| compound | space group | system | theory | remark | result |
|---|---|---|---|---|---|
| Pt6TiY | #123 | - | HSE03 | without LO-TO splitting | top zone-centre optical mode 235 cm-1 |
| F6Na8S | #148 | - | SCAN | - | calculated direct band gap 3.439 eV |
| Mg2Zn3Se2O3 | P1 | on the lattice of Mg2Zn3S2O3 | r2SCAN | - | calculated direct band gap 1.883 eV |
| C14H10In2Cl4O4 | #2 | - | HSE06+D3(BJ) | - | atomic volume 13 Å³ per atom |